Calculated properties

r2SCAN-D4//ωB97X-D3(BJ) gives the reactant complex of the gas-phase oxidative addition Ru(cod)(CO)2 + H2O → RuH(cod)(OH)(CO)2 (singlet; cod: 1,5-cyclooctadiene) (remark: not checked against measurements) a relative enthalpy ΔH at 298 K (isolated reactants taken as zero) of -26.6 kJ/mol.
PW6B95-D3(BJ)//ωB97X-D3(BJ) predicts that the product complex of the gas-phase protolysis Mo((CH3)3CN)2(N(CH3)2)2 + HCOOH → Mo((CH3)3CN)2(N(CH3)2)(HCOO) + HN(CH3)2 (S = 0) (remark: not checked against measurements) has a relative enthalpy ΔH at 298 K (isolated reactants taken as zero) of -96.9 kJ/mol.
r2SCAN-D4//ωB97X-D3(BJ) predicts that the reactant complex of the gas-phase abstraction Al(CH3CH(CH3)O)(CH3)2 + H → Al(CH3CH(CH2)O)(CH3)2 + H2 (spin-1/2 state) (remark: not checked against measurements) has a relative enthalpy ΔH at 298 K (isolated reactants taken as zero) of -50.1 kJ/mol.
PBE0-D3(BJ)//ωB97X-D3(BJ) gives the exit-channel complex of the gas-phase Hf(CH3O)4 + NH2 → Hf(CH3O)3(HCHO) + NH3 abstraction (spin-1/2 state) (remark: not checked against measurements) a relative enthalpy ΔH at 298 K (isolated reactants taken as zero) of -122.7 kJ/mol.
ωB97M-V//ωB97X-D3(BJ) predicts that the reactant complex of the gas-phase protolysis Ni(tmeda)Cl2 + (CH3)2NNH2 → Ni(CH3N(CH3)NH)(tmeda)Cl + HCl (triplet; tmeda: tetramethylethylenediamine) (remark: not checked against measurements) has a relative enthalpy ΔH at 298 K (isolated reactants taken as zero) of -77.7 kJ/mol.
PBE0-D3(BJ)//ωB97X-D3(BJ) gives the product complex of the gas-phase ligand exchange Ru(Me-amd)2(CO)2 + SiH2I2 → Ru(Me-amd)I(CO)2 + SiH2IN(C(CH3)(NCH3))(CH3) (singlet; Me-amd: N,N'-dimethylacetamidinate) (remark: not checked against measurements) a relative enthalpy ΔH at 298 K (isolated reactants taken as zero) of -122.9 kJ/mol.
PBE0-D3(BJ)//ωB97X-D3(BJ) gives an intermediate of the gas-phase ligand exchange Zr(N(CH3)2)4 + SiH2Cl2 → Zr(N(CH3)2)3Cl + SiH2ClN(CH3)2 (singlet, with both the old and the new bonds) (remark: not checked against measurements) a relative enthalpy ΔH at 298 K (isolated reactants taken as zero) of -59.5 kJ/mol.
PBE0-D3(BJ)//ωB97X-D3(BJ) predicts that the product-side complex in the gas-phase protolytic ligand exchange RhF5I + HI → RhF4I2 + HF (spin-1/2 state) (remark: not checked against measurements; spin-contaminated; a ground state's spin is unsure) has a relative enthalpy ΔH at 298 K (isolated reactants taken as zero) of -217.2 kJ/mol.
r2SCAN-D4//ωB97X-D3(BJ) predicts that the product-side complex in the gas-phase protolytic ligand exchange HfF4 + HBr → HfBrF3 + HF (S = 0) (remark: not checked against measurements) has a relative enthalpy ΔH at 298 K (isolated reactants taken as zero) of -15.2 kJ/mol.
PBE0-D3(BJ)//ωB97X-D3(BJ) gives the reactant complex for protolysis of Pt(acac)2 by (CH3)2NNH2 in the gas phase, releasing Hacac and leaving Pt(CH3N(CH3)NH)(acac) (singlet; Hacac: acetylacetone (enol), acac: acetylacetonate) (remark: not checked against measurements) a relative enthalpy ΔH at 298 K (isolated reactants taken as zero) of -28.7 kJ/mol.
PW6B95-D3(BJ)//ωB97X-D3(BJ) predicts that the product complex for the gas-phase ligand-exchange reaction Ga(CH3)F2 + Al(CH3)3 → Ga(CH3)2F + Al(CH3)2F (S = 0) (remark: not checked against measurements) has a relative enthalpy ΔH at 298 K (isolated reactants taken as zero) of -277.7 kJ/mol.
PW6B95-D3(BJ)//ωB97X-D3(BJ) gives an intermediate of the gas-phase addition MoO2(acac)2 + BCl3 → MoO(BCl2O)(acac)2Cl (singlet, with both the old and the new bonds; acac: acetylacetonate) (remark: not checked against measurements) a relative enthalpy ΔH at 298 K (isolated reactants taken as zero) of -20.1 kJ/mol.
PW6B95-D3(BJ)//ωB97X-D3(BJ) gives the reactant complex of the gas-phase abstraction Rh(EtCp)(cod) + H → Rh(cyclo[C(CH2CH2)CHCHCHCH])(cod) + H2 (doublet; cod: 1,5-cyclooctadiene) (remark: not checked against measurements) a relative enthalpy ΔH at 298 K (isolated reactants taken as zero) of -82.6 kJ/mol.